Computed values

With PBEsol, we obtain for TiCoGe [No. 189] (-0.8% uniaxial strain along [0001]) an average strain perpendicular to the loading direction of 0.310 %.
Calculations on Cu2CaSiSSe3 [No. 8] with PBE0 yield a calculated VBM–CBM gap of 3.08 eV.
With PET-OMat-S (machine-learned potential), we obtain for Rb2KNaCu2Sb2 [Pm] an average volume per atom of 33.4 Å^3/atom.
Calculations on NbF5 [No. 85] (at 4.5 GPa) with HSE06+D3 yield a volume strain ε_V of -15.93 %.
With PET-MAD-S 1.6 (machine-learned potential), we obtain for Cd6STeSe4 [No. 12] a K_0 of 62 GPa.
With r²SCAN, we obtain for TaW7 [Immm] a unit-cell parameter a of 3.180 Å, a unit-cell parameter b of 4.501 Å, a unit-cell parameter c of 18.01 Å, a calculated density of 18.90 g/cm^3, an average nearest-neighbor distance ⟨d_NN⟩ of 2.737 Å and a minimum pair distance r_min around W sites of 2.718 Å.
Calculations on Zr2Nb2Cr6CoNi [No. 10] (on the lattice of Ta2Nb2Cr6CoNi) with r²SCAN yield an average nearest-neighbor distance ⟨d_NN⟩ of 2.497 Å and an avg. NN distance at the Zr site (16 neighbors) of 2.887 Å.
Calculations on Mg2HgZnS4 [No. 160] with r²SCANh yield a calculated VBM–CBM gap of 2.17 eV.
Calculations on La6CuAuAl6Si4 [No. 189] (+4.5% biaxial strain in the (0001) plane) with SevenNet-0 (machine-learned potential) yield an average volume per atom of 23.3 Å^3/atom.
Calculations on HfTi2N2 [No. 71] with r²SCAN yield an average volume per atom of 12.3 Å^3/atom.
With LDA, we obtain for HfAuMn [I4mm] (remark: not the ground state) an average DOS within approximately ±0.4 eV of the Fermi level of 0.940 states/eV per atom and a highest spin magnetic moment among all atomic sites of 2.870 μB.
Calculations on Cs5KAs2 [No. 187] with HSE06 yield a calculated E_g (direct) of 0.679 eV.
With PBEsol, we obtain for SrCa4Ag5 [P4/mmm] (-1% biaxial strain in the (001) plane) an average volume per atom of 24.7 Å^3/atom.
Calculations on Mn13CoIr2 [No. 123] with r²SCAN (remark: doubtful: it relaxed to a cell whose proportions differ from the given one's by over 8%) yield a heat of formation of 0.04 eV atom⁻¹.
Calculations on Ba3Sc2HfO9 [No. 164] (-0.5% biaxial strain in the (0001) plane) with r²SCAN yield a strain along the (0001) plane normal of 0.419 %.
Calculations on Ba2PbTiO6 [Fm-3m] (+3% biaxial strain in the (001) plane) with WC yield a hole eff. mass (directional harmonic avg.) of 1.183 m_e, a strain energy E_s of 21.12 meV per atom and a mean in-plane normal stress in the tension-positive convention of 7.658 GPa.
Calculations on ZrS3 [No. 63] (+1.5% uniaxial strain along [001]) with LDA yield a calculated E_g (direct) of 0.934 eV. Experiment gives unstrained ZrS3 (ZrSe3 type, P21/m) a smallest direct gap of 2.57 eV (single crystal, E perpendicular to b, optical absorption).
Calculations on Nb10Mo [No. 12] with PET-OMat-S (machine-learned potential) yield a polycrystalline shear modulus in the Voigt-Reuss-Hill approximation of 11.98 GPa, an isotropic Young's modulus in the Voigt–Reuss–Hill (VRH) scheme of 35.13 GPa, an isotropic Poisson ratio (VRH) of 0.467, a polycrystalline longitudinal sound velocity of 4.726 km/s, a v_t (polycrystal) of 1.181 km/s and an elastic Debye temperature θ_D of 153.1 K.
With HSE06, we obtain for BaZrSn2O6 [No. 99] a calculated VBM–CBM gap of 3.83 eV.
Calculations on ZrTeFI [No. 160] (R3m order with 40% unlike pairs) with evGW@r²SCAN yield a calculated VBM–CBM gap of 1.78 eV.
With PET-OMat-S (machine-learned potential), we obtain for Ag4Au5Mn [P2/m] (remark: not the ground state) a heat of formation of -0.07 eV atom⁻¹.
With HSE06, we obtain for Fe7Pd9 [No. 139] (remark: not the ground state) a calculated VBM–CBM gap of 0.00 eV.
Calculations on Ge5Si3C6 [No. 8] with r²SCAN yield a d_min(Ge–first shell) of 1.971 Å and a maximum distance from Ge to its first-shell neighbors of 2.066 Å.
With PBEsol, we obtain for ScAgZnAl [No. 216] (on the lattice of ScCuZnAl) a K_0 of 155 GPa.